Simulation summary

Q: What does r²SCAN give for a pair of chlorine atoms substituting for ruthenium in off-center positions in elemental ruthenium (Ru) (P6₃/mmc) (96 sites, pair separation 2.81 Å, site-to-site distance 2.65 Å, zero shared host neighbours, each Cl 4-fold coordinated by Ru)?
A: The V_rel(pair) − ΣV_rel(isolated defects) is -0.1 Å³, the max. displacement of a matrix atom is 0.11 Å, the QTAIM atomic charge q(Cl) is -0.48 e, the shortest Cl-Ru interatomic distance is 2.32 Å and the off-center displacement of Cl is 0.61 Å.

Task: estimate the r²SCAN result for the Co_Cu–S_Cu defect pair in copper (Cu) (Fm3̄m) (cell with 108 lattice sites, actual separation 2.36 Å, nominal site separation 2.53 Å, 4 mutual host neighbours).
Answer: V_rel(pair) − ΣV_rel(isolated defects) -0.5 Å³, max. displacement of a matrix atom 0.06 Å, QTAIM atomic charge q(Co) 0.23 e, shortest Co-Cu interatomic distance 2.53 Å, off-center displacement of Co 0.01 Å and QTAIM atomic charge q(S) -0.76 e